{"formula": "TiNb2Mn3", "sg": "P4/mmm", "xc": "AM05", "total magnetic moment per atom [μB per atom]": 0.07}
{"formula": "white tin (tin)", "case": "under uniaxial strain of +1% in the [001] direction, other dimensions fixed", "xc": "GFN1-xTB (tight binding)", "total energy per atom referenced to zero strain [meV/atom]": 1.889, "σ_uniaxial (tensile > 0) [GPa]": 2.894}